Task: estimate the optB88-vdW//rev-vdW-DF2 result for the reaction Ni(dmap)2* → Ni(CH3N(CH3)CH2C(CH3)O)(dmap)* + H* on Ni/Si-terminated NiSi(111) precovered with 2.6 N(CH3)2 per nm² (1.54 nm² cell, dmap: 1-dimethylamino-2-propoxide) (remark: the same calculation in rev-vdW-DF2 missed its lab check on clean surfaces' barriers; the layer rearranges into a higher form than its reference, and a lower one may exist; a lower path, on which other bonds change too, may exist; any barrier to entering the layer is left out).
Answer: energy of the transition state relative to the gas-phase reactant -0.75 eV

Task: estimate the r2SCAN+rVV10//rev-vdW-DF2 result for the reaction SiI₃OCH(CH₃)₂* → CH₃CH(CH₃)O* + SiI₃* on Si/Ti-terminated C54-TiSi₂(131) (axes a < b < c) (remark: the same calculation in rev-vdW-DF2 missed its lab check; it probably has a faster way to split).
Answer: energy of the transition state relative to the gas-phase reactant -2.19 eV

Q: What does RPBE//rev-vdW-DF2 give for the reaction Al(hfac)I2* → Al(hfac)I* + I* on Al/Cu-terminated θ-CuAl2(101) (hfac: hexafluoroacetylacetonate)?
A: The energy of the transition state relative to the gas-phase reactant is 0.17 eV.

Q: What does RPBE//rev-vdW-DF2 give for the reaction HF* → F* + H* on Si-terminated MnP-type RhSi(011) (axes b < a < c) precovered with 10.1 F per nm² (surface cell area 1.58 nm²) (remark: the layer has a lower arrangement that the search missed; the surface itself rearranges; counts from the reactant's rearranged layer; the top may be too high, as its layer is in a higher form than the reactant's; may include a further rebuilding of the surface; any barrier to entering the layer is left out)?
A: The energy of the transition state relative to the gas-phase reactant is 0.52 eV.

Task: estimate the optB88-vdW//rev-vdW-DF2 result for the transfer of one hydrogen atom from CH₃CH(CH₃)OH* to the surface, leaving CH₃CH(CH₂)OH*, on Mo(110) initially covered with 2.3 Cp rings/nm² (surface cell area 1.75 nm²) (remark: the same calculation in rev-vdW-DF2 missed its lab check on clean surfaces' barriers; any barrier to entering the layer is left out).
Answer: energy of the transition state relative to the gas-phase reactant -0.08 eV

Task: estimate the r2SCAN+rVV10//rev-vdW-DF2 result for bond cleavage in WO₂Cl₂* forming WOCl₂* + O* on Si-terminated tetragonal WSi₂(112) after preadsorption of 12.1 O atoms nm⁻² (surface cell area 1.24 nm²) (remark: the same calculation in rev-vdW-DF2 missed its lab check on clean surfaces' barriers; the barrier may be far too high, as the path may not begin at the reactant's lowest pose; the surface itself rearranges; the layer rearranges into a higher form than its reference, and a lower one may exist; may include a further rebuilding of the surface; only an estimate, as no saddle converged).
Answer: energy of the transition state relative to the gas-phase reactant -1.68 eV and energy of the transition state less that on the clean surface, both relative to the gas 0.48 eV

Task: estimate the optB88-vdW//rev-vdW-DF2 result for the reaction SiH4* → SiH3* + H* on Si-terminated CoSi2(111) precovered with 2.7 Me-amd per nm² (1.49 nm² cell, Me-amd: N,N'-dimethylacetamidinate) (remark: the same calculation in rev-vdW-DF2 missed its lab check on clean surfaces' barriers; the layer has a lower arrangement that the search missed; counts from the reactant's rearranged layer).
Answer: energy of the transition state relative to the gas-phase reactant 0.47 eV

Task: estimate the r2SCAN+rVV10//rev-vdW-DF2 result for the reaction Ir(EtCp)(cod)* → Ir(cyclo[C(CHCH3)CHCHCHCH])(cod)* + H* on Ir(211) precovered with 7.7 O per nm² (1.82 nm² cell, cod: 1,5-cyclooctadiene) (remark: the same calculation in rev-vdW-DF2 missed its lab check on clean surfaces' barriers; any barrier to entering the layer is left out).
Answer: energy of the transition state relative to the gas-phase reactant -1.39 eV

Task: estimate the RPBE//rev-vdW-DF2 result for the reaction Ru(CH2CHCHCH2)(PhEt)* → Ru(CH2CHCHCH2)* + PhEt* on Ru(0001) precovered with 10.1 H per nm² (1.59 nm² cell, PhEt: ethylbenzene) (remark: the search may have missed a lower arrangement of the layer).
Answer: energy of the transition state relative to the gas-phase reactant 0.09 eV

Q: What does r2SCAN+rVV10//rev-vdW-DF2 give for the reaction NH3* → NH2* + H* on Al/Co-terminated CoAl(110) precovered with 3.3 I per nm² (0.91 nm² cell) (remark: the same calculation in rev-vdW-DF2 missed its lab check on clean surfaces' barriers; any barrier to entering the layer is left out; the slab's lower magnetic state isn't used)?
A: The energy of the transition state relative to the gas-phase reactant is -0.35 eV.

Q: What does RPBE//rev-vdW-DF2 give for the reaction Al(hfac)(CH3)2* → Al(hfac)(CH3)* + CH3* on Rh(100) (hfac: hexafluoroacetylacetonate)?
A: The energy of the transition state relative to the gas-phase reactant is 0.21 eV.

Task: estimate the optB88-vdW//rev-vdW-DF2 result for the MoCl₄–Cl bond-breaking step MoCl₅* → MoCl₄* + Cl* on Si-terminated t-MoSi₂(112) with 6.5 CH₃ nm⁻² preadsorbed (surface cell area 1.24 nm²) (remark: the same calculation in rev-vdW-DF2 missed its lab check on clean surfaces' barriers; the layer has a lower arrangement that the search missed; the surface itself rearranges; may include a further rebuilding of the surface; any barrier to entering the layer is left out).
Answer: energy of the transition state relative to the gas-phase reactant -0.95 eV

Task: estimate the r2SCAN+rVV10//rev-vdW-DF2 result for MoCl₄(ads) → MoCl₃(ads) + Cl(ads) on Si-terminated Mo₅Si₃(110) (remark: the same calculation in rev-vdW-DF2 missed its lab check; the path may not begin at the reactant's pose; it probably has a faster way to split).
Answer: energy of the transition state relative to the gas-phase reactant -3.51 eV

Q: What does rev-vdW-DF2 give for the reaction Pt(CH3)2(CO)2* → Pt(CH2)(CH3)(CO)2* + H* on Si-terminated PtSi(011) (axes b < a < c) precovered with 17.7 Pt per nm² (1.58 nm² cell) (remark: this method missed its lab check on clean surfaces' barriers; the surface itself rearranges; only an estimate, as no saddle converged)?
A: The energy of the transition state relative to the gas-phase reactant is -1.97 eV.

Task: estimate the optB88-vdW//rev-vdW-DF2 result for the reaction Ni(Me-amd)2* → Ni(Me-amd)* + Me-amd* on Al/Ni-terminated NiAl(110) precovered with 7.3 CH3 per nm² (1.64 nm² cell, Me-amd: N,N'-dimethylacetamidinate) (remark: the same calculation in rev-vdW-DF2 missed its lab check on clean surfaces' barriers; any barrier to entering the layer is left out).
Answer: energy of the transition state relative to the gas-phase reactant -0.91 eV

Task: estimate the rev-vdW-DF2 result for the reaction SiH3N(CH3)2* → N(CH3)2* + SiH3* on Ni-terminated δ-Ni2Si(100) (axes b < a < c) precovered with 3.8 N(CH3)2 per nm² (surface cell area 1.05 nm²) (remark: this method missed its lab check on clean surfaces' barriers; the barrier may be too high, as the path starts above the reactants' lowest state; the layer rearranges into a higher form than its reference, and a lower one may exist).
Answer: energy of the transition state relative to the gas-phase reactant 0.63 eV and energy of the transition state less that on the clean surface, both relative to the gas 2.00 eV